Computed values

hybrid DFT (HSE06) run on near-interfacial O_i defect in a heterostructure of HfO2/SiO2 on Si0.5Ge0.5(001) epitaxially strained to Si, 6.7 Å into the Si0.5Ge0.5 from interface 1, the upper (001) face of Si0.5Ge0.5 against SiO2, bonded to 2 Si at charge 0 (remark: one site in one model; shallow levels aren't counted) finished: q (E_VBM ≤ E_F ≤ E_CBM, Si0.5Ge0.5) = 0.00 e
TASK run on interstitial oxygen near the interface of SiO2 with Si0.5Ge0.5(001) pseudomorphically strained to Si, within amorphous SiO2, 0.3 Å off interface 1, attached to 2 Si in charge state q = 0, to 2 Si in charge state q = -2 (remark: one site in one model; shallow levels aren't counted) finished: q (E_VBM ≤ E_F ≤ E_CBM, Si0.5Ge0.5) = 0.00 e